Computed values

According to PBE0-D3(BJ)//ωB97X-D3(BJ), dissociative electron capture by gaseous TaCl₃(OH) to form the TaCl₃⁻ anion and neutral OH (remark: not checked against measurements; a ground state's spin is unsure) has a thermochemical threshold energy at 0 K of 3.43 eV.
At the PBE0-D3(BJ)//ωB97X-D3(BJ) level, the dissociative attachment process e + GeCl(NH₂) → Cl + Ge(NH₂)⁻ in the gas phase (remark: not checked against measurements) shows a thermochemical threshold energy at 0 K of 3.89 eV.
At the PBE0-D3(BJ)//ωB97X-D3(BJ) level, the gas-phase dissociative electron attachment e⁻ + ZrH2F → ZrHF⁻ + H (remark: not checked against measurements) shows a thermochemical threshold energy at 0 K of 2.26 eV.
At the CCSD(T)//ωB97X-D3(BJ) level, the gas-phase dissociative electron attachment e⁻ + SiMeI3 → SiI3⁻ + CH3 (remark: not checked against measurements) shows a thermochemical threshold energy at 0 K of 0.36 eV.
According to ωB97M-V//ωB97X-D3(BJ), the gas-phase ion-pair formation e⁻ + InMe2(OSiH3) → InMe(OSiH3)⁺ + CH3⁻ + e⁻ (remark: not checked against measurements) has a thermochemical threshold energy at 0 K of 9.36 eV.
At the ωB97M-V//ωB97X-D3(BJ) level, loss of neutral SiH on electron ionization of gaseous SiH(NiPr₂) to leave a rearranged NiPr₂⁺ cation and 2 free electrons (remark: not checked against measurements) shows a thermochemical threshold energy at 0 K of 9.15 eV.
According to B2GP-PLYP-D3(BJ)//ωB97X-D3(BJ), the gas-phase ion-pair formation e⁻ + Ru(Me-amd)2(CO)2 → Ru(Me-amd)(CO)2⁺ + Me-amd⁻ + e⁻ (Me-amd: N,N'-dimethylacetamidinato) (remark: not checked against measurements; a ground state's spin is unsure) has a thermochemical threshold energy at 0 K of 8.65 eV.
At the r2SCAN-D4//ωB97X-D3(BJ) level, the gas-phase electron-impact dissociative ionization LaF + e⁻ → La⁺ + F + 2e⁻ (remark: not checked against measurements; an atom's spin-orbit lowering may be too small) shows a thermochemical threshold energy at 0 K of 12.15 eV.
At the PBE0-D3(BJ)//ωB97X-D3(BJ) level, the gas-phase ion-pair formation e⁻ + iPrNH2 → (CH3)2CNH2⁺ + H⁻ + e⁻ (parent molecule: isopropylamine) (remark: not checked against measurements) shows a thermochemical threshold energy at 0 K of 8.35 eV.
According to B2GP-PLYP-D3(BJ)//ωB97X-D3(BJ), the gas-phase ion-pair dissociation e⁻ + WCl₃ → WCl₂⁺ + Cl⁻ + e⁻ (remark: not checked against measurements) has a thermochemical threshold energy at 0 K of 8.91 eV.
According to B2GP-PLYP-D3(BJ)//ωB97X-D3(BJ), the gas-phase dissociative ionization e⁻ + InMe3(NCMe) → InMe3 + MeCN⁺ + 2 e⁻ (NCMe: acetonitrile) (remark: not checked against measurements) has a thermochemical threshold energy at 0 K of 12.55 eV.
At the ωB97M-V//ωB97X-D3(BJ) level, the gas-phase electron-impact dissociative ionization e + SiH(OSiH₃) → SiH⁺ + SiH₃O + 2e (remark: not checked against measurements) shows a thermochemical threshold energy at 0 K of 13.04 eV.
At the ωB97M-V//ωB97X-D3(BJ) level, the dissociative attachment process e + LaCl₃(C₂H₄) → Cl + LaCl₂(C₂H₄)⁻ in the gas phase (remark: not checked against measurements) shows a thermochemical threshold energy at 0 K of 3.14 eV.
At the ωB97M-V//ωB97X-D3(BJ) level, the gas-phase dissociative ionization e⁻ + AlCl2(OCH2CF3) → AlCl(OCH2CF3)⁺ (rearranged) + Cl + 2 e⁻ (remark: not checked against measurements) shows a thermochemical threshold energy at 0 K of 11.72 eV.
According to PBE0-D3(BJ)//ωB97X-D3(BJ), the gas-phase dissociative electron attachment e⁻ + PtMe2(cod) → PtMe2⁻ + cod (cod: 1,5-cyclooctadiene) (remark: not checked against measurements) has a thermochemical threshold energy at 0 K of 1.72 eV.
According to CCSD(T)//ωB97X-D3(BJ), the reaction CF₃COOH(g) + e⁻ → CF₃CO₂⁺(g, loosely bound complex) + H⁻(g) + e⁻ (parent molecule: trifluoroacetic acid) (remark: not checked against measurements) has a thermochemical threshold energy at 0 K of 11.63 eV.
According to ωB97M-V//ωB97X-D3(BJ), the gas-phase ion-pair formation e⁻ + Rh(thd)(CO) → Rh(CO)⁺ + thd⁻ + e⁻ (thd: 2,2,6,6-tetramethyl-3,5-heptanedionato) (remark: not checked against measurements) has a thermochemical threshold energy at 0 K of 8.29 eV.
At the r2SCAN-D4//ωB97X-D3(BJ) level, the gas-phase DEA reaction AlH₂(OH) + e⁻ → AlH(OH) + H⁻ (remark: not checked against measurements) shows a thermochemical threshold energy at 0 K of 2.72 eV.
At the PBE0-D3(BJ)//ωB97X-D3(BJ) level, the gas-phase ion-pair dissociation e⁻ + RuO₂H → Ru(O)H⁺ + O⁻ + e⁻ (remark: not checked against measurements; a ground state's spin is unsure) shows a thermochemical threshold energy at 0 K of 12.70 eV.
At the B2GP-PLYP-D3(BJ)//ωB97X-D3(BJ) level, the gas-phase dissociative electron attachment e⁻ + InCl2(dmae) → InCl2 + dmae⁻ (dmae: 2-dimethylaminoethoxo) (remark: not checked against measurements) shows a thermochemical threshold energy at 0 K of 2.36 eV.
According to ωB97M-V//ωB97X-D3(BJ), the gas-phase dissociative electron attachment e⁻ + PhCN → Ph + CN⁻ (parent molecule: benzonitrile) (remark: not checked against measurements) has a thermochemical threshold energy at 0 K of 1.84 eV.
At the B2GP-PLYP-D3(BJ)//ωB97X-D3(BJ) level, the gas-phase dissociative ionization e⁻ + SiMe2(NCO) → SiMe(NCO)⁺ + CH3 + 2 e⁻ (remark: not checked against measurements) shows a thermochemical threshold energy at 0 K of 10.62 eV.
At the B2GP-PLYP-D3(BJ)//ωB97X-D3(BJ) level, dissociative ionization of gas-phase MoCl₃Br₂ by electron impact to give MoCl₂Br₂⁺ + Cl + 2e⁻ (remark: not checked against measurements) shows a thermochemical threshold energy at 0 K of 10.37 eV.
According to ωB97M-V//ωB97X-D3(BJ), the gas-phase dissociative ionization e⁻ + Rh(MeCp)(C2H4) → Rh(C2H4)⁺ + MeCp + 2 e⁻ (remark: not checked against measurements) has a thermochemical threshold energy at 0 K of 10.16 eV.